First-principles data

## orthorhombic Au3 In5 Sb1 Sn3 in Amm2, #38
MACE-MPA-0 (machine-learned potential) results
formation energy per atom: -0.12 eV/atom